## WSe2 monolayer on a polar single-layer CuBiP2Se6 substrate, 2×2-on-1×1 interface, polar layer strained to the common lattice, its dipole toward WSe2 relative to its dipole pointing away
r²SCAN+rVV10 results
remark: not checked against measurements
ΔE/A: -1.05 meV Å⁻²
change in electrostatic potential difference (top vacuum minus bottom vacuum): 0.578 V
CBO change (WSe2 minus polar layer): -0.344 eV
change in the average electrostatic potential at the WSe2 atoms relative to that at the polar-layer atoms: 0.300 V

## amorphous indium zinc oxide with an atomic In:Zn ratio of 1:1, O atom (bonded to 4 In at 2.09 to 2.31 Å), defect-free, melt-quenched sample 5
r2SCAN meta-GGA results
remark: such values missed their lab check; a learned potential made the glass
¹⁷O C_Q: -3.38 MHz
electric field gradient asymmetry parameter: 0.86